half-Heusler LiCaAs (space group F-43m) / HSE06 / calculated lowest direct bandgap: 2.83 eV / mass per unit volume: 2.75 g/cc / decomposition energy ΔEd (compound minus competing phases): 99 meV atom⁻¹